First-principles data

Crystal & Space group & Functional & Remark & Result \\
\hline
KMgH$_3$(110)/InP(110) heterojunction & - & r2SCAN+rVV10 with HSE06 band edges & - & E$_v$(film) - E$_v$(substrate) -1.49 eV; E$_c$(film) - E$_c$(substrate) 0.746 eV \\
AlBaGe & P$\bar{6}$m2 & r2SCAN meta-GGA & - & E$_f$ -0.6 eV per atom \\
P-4m2 InGaP2(100) [zincblende (110)] on R-3m KNdS2(10-14) & - & r2SCAN+rVV10 & - & interface separation energy 0.685 J m-2; minimum atom–atom distance between film and substrate 2.67 Å; interface dipole barrier 1.52 eV \\
TiC(100) deposited on Ba$_3$SnO(110) & - & r2SCAN+rVV10 & - & interface separation energy 0.903 J m-2; minimum atom–atom distance between film and substrate 2.88 Å; Φ(film) − Φ(substrate) 2.82 eV \\
Th2Si & I4/mcm & r2SCAN meta-GGA & - & cell volume per atom 27 Å3/atom \\
NbGe$_2$(10$\bar{1}$1)/TlI(010) interface & - & r2SCAN+rVV10 with HSE06 band edges & this method failed a lab check: a barrier's change between two metals on one substrate & n-type barrier height 0.948 eV; p-type barrier height 1.30 eV \\
SrTiO$_3$(100) deposited on Bi$_2$OS$_2$(001), lattice match 2 & - & r2SCAN+rVV10 & - & interface separation energy 0.515 J m-2; minimum atom–atom distance between film and substrate 2.81 Å; interface dipole barrier 0.0168 eV \\
W on In2AsP(001) & - & r2SCAN with HSE06 band edges & this method failed a lab check: a barrier's change between two contacts on one III–V crystal; this method failed a lab check: a barrier's change between two nitrides or other such compounds on Si or Ge & n-type barrier height -0.0469 eV; p-type barrier height 0.798 eV \\
F-43m CdS(110) on P4/nmm LaCuOSe(102) & - & r2SCAN+rVV10 & - & interface separation energy 0.814 J m-2; minimum atom–atom distance between film and substrate 2.26 Å; interface dipole barrier 0.971 eV \\
BaPdS$_2$(110)/YBO$_3$(100) heterojunction & - & r2SCAN+rVV10 with HSE06 band edges & - & E$_v$(film) - E$_v$(substrate) 2.27 eV; E$_c$(film) - E$_c$(substrate) -3.64 eV \\
CaTiO$_3$(010) deposited on TiO$_2$(101) (I4$_1$/amd), lattice match 3 & - & r2SCAN+rVV10 & - & interface separation energy 1.21 J m-2; minimum atom–atom distance between film and substrate 1.75 Å; interface dipole barrier -2.06 eV \\
amorphous ErYO3 on GaN & - & r2SCAN with hybrid band edges & a learned potential made the glass; this method failed a lab check: barrier for electrons; 4f levels left out & electron barrier height 1.25 eV \\
wurtzite-derived Mg$_2$PN$_3$ & - & r2SCAN+rVV10 & - & adhesion energy per unit area on Ag(111) calculated with r2SCAN+rVV10 1.15 J m-2 \\
MoSeS on PdSe2 & - & r2SCAN+rVV10 with HSE06 band edges & - & E$_c$(top layer) - E$_c$(bottom layer) -0.604 eV \\
SnO$_2$(110)/CaIr$_2$P$_2$(10$\bar{1}$0) heterojunction & - & r2SCAN+rVV10 with HSE06 band edges & - & E$_v$(film) - E$_v$(substrate) -2.74 eV; E$_c$(film) - E$_c$(substrate) -0.554 eV \\
InGaAs (In fraction 0.1875)/InP heterostructure, pseudomorphic on InP(110) & - & HSE06 with spin–orbit coupling & - & E$_c$(second layer) - E$_c$(first layer) 0.328 eV; E$_v$(first layer) - E$_v$(second layer) 0.526 eV; calculated band gap E$_g$ of the first layer 0.530 eV; calculated band gap E$_g$ of the second layer 1.38 eV \\
Nb(110) deposited on CrB$_4$(001) & - & r2SCAN+rVV10 & - & interface separation energy 4.80 J m-2; minimum atom–atom distance between film and substrate 2.25 Å; Φ(film) − Φ(substrate) -0.139 eV \\
ZrTe$_2$(0001) deposited on tetragonal BaTiO$_3$(100) & - & r2SCAN+rVV10 & this method failed a lab check: work of separation & interface separation energy 0.417 J m-2 \\
Sn-terminated orthorhombic perovskite-type CaSnO$_3$(010)–Pd(111) interface & - & r2SCAN+rVV10 with HSE06 band edges & - & n-type barrier height 1.93 eV \\
Ar(110) deposited on CaPtO$_3$(110) & - & r2SCAN+rVV10 & - & interface separation energy 0.188 J m-2; minimum atom–atom distance between film and substrate 3.07 Å; interface dipole barrier -0.246 eV \\
Ir(100) deposited on ScGe$_2$(010) & - & r2SCAN+rVV10 & - & interface separation energy 5.10 J m-2; minimum atom–atom distance between film and substrate 2.51 Å; Φ(film) − Φ(substrate) 0.615 eV \\
fluorite-type CaF$_2$(110)–Ru(0001) interface & - & r2SCAN+rVV10 with HSE06 band edges & - & n-type barrier height 4.03 eV \\
F-43m GaSb(110) on Fm-3m BaSe(100) & - & r2SCAN+rVV10 with HSE06 band edges & - & E$_v$(film) - E$_v$(substrate) 1.35 eV; E$_c$(film) - E$_c$(substrate) -0.706 eV \\
vertical MoSeS/WS$_2$ heterostructure of monolayers & - & r2SCAN+rVV10 with HSE06 band edges & this method failed a lab check: barrier for holes & E$_v$(bottom layer) - E$_v$(top layer) 0.447 eV \\